* Sc6Ni5Ru [Cmmm]: r²SCAN CIE L* 66, CIE a* 7, CIE 1976 b* coordinate -5, C*$_{ab}$ 8
* Ir$_2$Sr$_3$Sb$_4$ [C2/m]: r²SCAN+rVV10 CIE L* 74, CIE a* -1, CIE 1976 b* coordinate 5, C*$_{ab}$ 5